Computed values

GeScSbTe4 in No. 160
functional: rev-vdW-DF2
remark: doubtful: the gap is so narrow that the bands may be inverted
harmonic mean of the directional hole effective masses: 0.177 m_0

LiInPI in R3m
functional: HSE06@PBE
computed band gap Eg: 1.27 eV